[r²SCAN] ordered ZrAl0.5In0.5 (No. 139): electrical resistivity at 300 K = 20 μΩ cm
[GGA-PBEsol] VPd2 (No. 71): electrical resistivity at 300 K = 14 μΩ cm
[r²SCAN] Co3PdSi4 (R3): electrical resistivity at 300 K = 37 μΩ cm
[r²SCAN] TaW4 (No. 139): electrical resistivity at 300 K = 5 μΩ cm [lab value: Ta0.2W0.8 (alloy, Im-3m): resistivity = 10.5 μΩ cm (polycrystal, powder metallurgy, read from smoothed curve)]
[GGA-PBEsol] TaZrC2 (No. 160), on the lattice of TaNbC2: electrical resistivity at 300 K = 40 μΩ cm
[r²SCAN] Sc4Zr (No. 87): electrical resistivity at 300 K = 105 μΩ cm
[GGA-PBEsol] TiIn (No. 51): electrical resistivity at 300 K = 36 μΩ cm
[r²SCAN] TiMo2 (No. 227): electrical resistivity at 300 K = 14 μΩ cm